gaseous GeMe3(NMe2), name: (dimethylamino)trimethylgermane by G0W0@ωB97X-D3(BJ)//ωB97X-D3(BJ) (remark: not checked against measurements) → binding energy of occupied level 12 (counted from the highest, with levels of like energy grouped) 20.1 eV, binding energy of occupied level 13 (counted from the highest, with levels of like energy grouped) 22.0 eV, binding energy of occupied level 14 (counted from the highest, with levels of like energy grouped) 22.7 eV, binding energy of occupied level 15 (counted from the highest, with levels of like energy grouped) 22.9 eV, binding energy of occupied level 16 (counted from the highest, with levels of like energy grouped) 27.2 eV
gaseous SiH3(OtBu), name: (tert-butoxy)silane by G0W0@ωB97X-D3(BJ)//ωB97X-D3(BJ) (remark: not checked against measurements) → binding energy of occupied level 12 (counted from the highest, with levels of like energy grouped) 22.7 eV, binding energy of occupied level 13 (counted from the highest, with levels of like energy grouped) 25.3 eV, binding energy of occupied level 14 (counted from the highest, with levels of like energy grouped) 31.0 eV
gaseous NMe2Pr, name: N,N-dimethylpropylamine by G0W0@ωB97X-D3(BJ)//ωB97X-D3(BJ) (remark: not checked against measurements) → binding energy of occupied level 12 (counted from the highest, with levels of like energy grouped) 20.5 eV, binding energy of occupied level 13 (counted from the highest, with levels of like energy grouped) 22.4 eV, binding energy of occupied level 14 (counted from the highest, with levels of like energy grouped) 22.9 eV, binding energy of occupied level 15 (counted from the highest, with levels of like energy grouped) 24.7 eV, binding energy of occupied level 16 (counted from the highest, with levels of like energy grouped) 28.5 eV